Calculated properties

| crystal | space group | case | functional | remark | result |
|---|---|---|---|---|---|
| GdB3O6 | C2/c | (11-1) surface, ending in B (out of BO) over half a plane of O, B, O (out of BO) and O, from the bulk band edges | HSE06 | - | IP 8.1 eV |
| wurtzite MgTe | P6$_{3}$mc | H interstitial, under the most favorable growth conditions for the defect | r²SCAN+rVV10 with HSE06 band edges | - | ΔE$_{f}$(q = +1) with the Fermi energy at the VBM 0.54 eV; ΔE$_{f}$(q = -1) with the Fermi energy at the VBM 3.56 eV |
| gamma-Na2B4O7 | P-1 | neutral B vacancy, site 2i at 0.27 0.11 0.72, B-rich | r²SCAN | - | defect formation energy (no ionic relaxation) 11.00 eV; ΔM$_{tot}$ 1 μB |
| LiCa2C3H | P4/mbm | (110) surface, ending in Ca over C, from the bulk band edges | HSE06 | - | IP 3.2 eV |
| Ag$_{2}$Ca | Imma | (101) face, 2 Ag termination above Ca | r²SCAN | - | directionally averaged tensile surface stress 0.8 N/m |
| AlCl3(1 1 0) slab | C2/m | terminated by Cl over Cl and Al | r²SCAN+rVV10 | - | surface energy σ 0.3 J m-2 |
| Sc$_{2}$NdNa$_{3}$Te$_{6}$ | C2/m | Na antisite on the Nd site, under the most favorable growth conditions for the defect | r²SCAN+rVV10 with HSE06 band edges | further charges may be stable | ΔE$_{f}$(q = -1) with the Fermi energy at the VBM 1.19 eV; ΔE$_{f}$(q = -2) with the Fermi energy at the VBM 1.34 eV |
| Cr$_{5}$AgS$_{8}$ | P2$_{1}$/m | (001) face, Ag termination above 2 S | r²SCAN | - | surface energy σ 0.4 J m-2 |
| Sn$_{5}$Se$_{6}$ | C2/m | - | r²SCAN+rVV10 | - | DOS at E$_{F}$ with SOC 0.33 per eV per atom |
| Ag2RhF5 | Cmcm | (010) surface, ending in 2 F over 2 Ag, from the bulk band edges | HSE06 | - | IP 8.2 eV |
| Cu$_{3}$Ag$_{3}$P$_{2}$S$_{8}$ | P1 | Cl-for-S substitution, 1a site at (0.4, 0.5, 0.78) | r²SCAN with HSE06 band edges | - | emission bandwidth at 300 K for hole capture by a center of charge -1 0.30 eV |
| As$_{2}$Se$_{3}$ | Pnma | Al-for-As substitution, Wyckoff site 4c, atomic coordinates 0.37, 0.25, 0.96 | r²SCAN+rVV10 with HSE06 band edges | further charges may be stable; The perfect crystal gains by a distortion that a defect or a carrier set off in another calculation, so it is probably unstable at 0 K, and these numbers are for the undistorted form | (−2/0) defect level above the top of the valence band 1.14 eV; (−2/0) defect level below the bottom of the conduction band 0.14 eV |
| SnZnAsP | I2$_{1}$2$_{1}$2$_{1}$ | As antisite on the P site, under the most favorable growth conditions for the defect | r²SCAN with HSE06 band edges | - | ΔE$_{f}$(q = 0) with the Fermi energy at the VBM 0.03 eV |
| Lu2Sn2O7 | Fd-3m | Zr on Lu's site | r²SCAN with HSE06 band edges | - | emission bandwidth at 300 K for hole capture by a center of charge 0 0.62 eV |
| YFe$_{0.5}$Ti$_{0.5}$O$_{3}$ | Pnma | random-alloy phase | r²SCAN+U | - | average sphere-integrated spin moment magnitude per Fe atom 3.37 μB |
| BiInPd | Cmcm | - | r²SCAN+rVV10 | - | E$_{f}$ -0.3 eV atom⁻¹ |